r2SCAN with HSE06's shift gives non-crystalline GeTeSe (atomic ratio Ge:Te:Se = 8:75:17) (remark: a learned potential made the glass) a n (λ = 1550 nm) of 4.461. r2SCAN with HSE06's shift predicts that amorphous As36Sb33Te31 (remark: a learned potential made the glass) has a n (λ = 1550 nm) of 5.263. r2SCAN with HSE06's shift gives non-crystalline GeSbS (atomic ratio Ge:Sb:S = 31:33:36) (remark: a learned potential made the glass) a n (λ = 1550 nm) of 4.162. r2SCAN with HSE06's shift predicts that amorphous Ge33As12Se55 (remark: a learned potential made the glass) has a n (λ = 1550 nm) of 2.875. r2SCAN with HSE06's shift gives non-crystalline GeSb₂Se₇ (remark: a learned potential made the glass) a n (λ = 1550 nm) of 2.886. r2SCAN with HSE06's shift predicts that non-crystalline SnGeSe (atomic ratio Sn:Ge:Se = 10:26:64) (remark: a learned potential made the glass) has a n (λ = 1550 nm) of 2.662. r2SCAN with HSE06's shift gives non-crystalline GeTeSe (atomic ratio Ge:Te:Se = 38:32:30) (remark: a learned potential made the glass) a n (λ = 1550 nm) of 3.537. r2SCAN with HSE06's shift predicts that non-crystalline GeAsTe (atomic ratio Ge:As:Te = 30:6:64) (remark: a learned potential made the glass) has a n (λ = 1550 nm) of 4.324. r2SCAN with HSE06's shift predicts that non-crystalline InGeSbTe (atomic ratio In:Ge:Sb:Te = 7:29:23:41) (remark: a learned potential made the glass) has a n (λ = 1550 nm) of 5.016. r2SCAN with HSE06's shift predicts that non-crystalline GeAsSe (atomic ratio Ge:As:Se = 22:26:52) (remark: a learned potential made the glass) has a n (λ = 1550 nm) of 2.867. r2SCAN with HSE06's shift gives amorphous As26Ga24Te50 (remark: a learned potential made the glass) a n (λ = 1550 nm) of 3.712. r2SCAN with HSE06's shift predicts that non-crystalline AsSbSe₃ (remark: a learned potential made the glass) has a n (λ = 1550 nm) of 3.059. r2SCAN with HSE06's shift predicts that non-crystalline GeSiAsTe (atomic ratio Ge:Si:As:Te = 17:10:19:54) (remark: a learned potential made the glass) has a n (λ = 1550 nm) of 3.889. r2SCAN with HSE06's shift predicts that non-crystalline GeSeS (atomic ratio Ge:Se:S = 5:19:76) (remark: a learned potential made the glass) has a n (λ = 1550 nm) of 2.134. r2SCAN with HSE06's shift gives non-crystalline GeSeS (atomic ratio Ge:Se:S = 7:73:20) (remark: a learned potential made the glass) a n (λ = 1550 nm) of 2.511. r2SCAN with HSE06's shift predicts that non-crystalline GeSbTeSe (atomic ratio Ge:Sb:Te:Se = 5:46:31:18) (remark: a learned potential made the glass) has a n (λ = 1550 nm) of 5.020. r2SCAN with HSE06's shift gives non-crystalline GeAsTeSe (atomic ratio Ge:As:Te:Se = 21:9:28:42) (remark: a learned potential made the glass) a n (λ = 1550 nm) of 3.035. r2SCAN with HSE06's shift gives non-crystalline SiTeSe (atomic ratio Si:Te:Se = 21:74:5) (remark: a learned potential made the glass) a n (λ = 1550 nm) of 3.443. r2SCAN with HSE06's shift predicts that non-crystalline SiSbSeS (atomic ratio Si:Sb:Se:S = 36:10:40:14) (remark: a learned potential made the glass) has a n (λ = 1550 nm) of 2.436. r2SCAN with HSE06's shift predicts that amorphous Ge15S70Te15 (remark: a learned potential made the glass) has a n (λ = 1550 nm) of 2.422. r2SCAN with HSE06's shift predicts that non-crystalline AsSbSeS (atomic ratio As:Sb:Se:S = 30:20:24:26) (remark: a learned potential made the glass) has a n (λ = 1550 nm) of 2.997. r2SCAN with HSE06's shift gives non-crystalline GaGeSe (atomic ratio Ga:Ge:Se = 10:32:58) (remark: a learned potential made the glass) a n (λ = 1550 nm) of 2.865. r2SCAN with HSE06's shift predicts that non-crystalline AsSbTeS (atomic ratio As:Sb:Te:S = 35:25:16:24) (remark: a learned potential made the glass) has a n (λ = 1550 nm) of 3.912. r2SCAN with HSE06's shift predicts that amorphous Sb25Ge17Te37Se21 (remark: a learned potential made the glass) has a n (λ = 1550 nm) of 4.297. r2SCAN with HSE06's shift predicts that non-crystalline GeTeSe (atomic ratio Ge:Te:Se = 9:7:84) (remark: a learned potential made the glass) has a n (λ = 1550 nm) of 2.706. r2SCAN with HSE06's shift predicts that non-crystalline GeTeS (atomic ratio Ge:Te:S = 40:35:25) (remark: a learned potential made the glass) has a n (λ = 1550 nm) of 3.663. r2SCAN with HSE06's shift gives non-crystalline GeAsTeS (atomic ratio Ge:As:Te:S = 40:13:16:31) (remark: a learned potential made the glass) a n (λ = 1550 nm) of 3.687. r2SCAN with HSE06's shift gives amorphous Ge32Te28Se22S18 (remark: a learned potential made the glass) a n (λ = 1550 nm) of 2.954. r2SCAN with HSE06's shift predicts that non-crystalline GeTeSe (atomic ratio Ge:Te:Se = 5:90:5) (remark: a learned potential made the glass) has a n (λ = 1550 nm) of 4.767. r2SCAN with HSE06's shift gives non-crystalline Ga₃Se₇ (remark: a learned potential made the glass) a n (λ = 1550 nm) of 2.650. r2SCAN with HSE06's shift gives non-crystalline GeSbSe (atomic ratio Ge:Sb:Se = 32:12:56) (remark: a learned potential made the glass) a n (λ = 1550 nm) of 3.126. r2SCAN with HSE06's shift gives amorphous As33Te67 (remark: a learned potential made the glass) a n (λ = 1550 nm) of 4.596.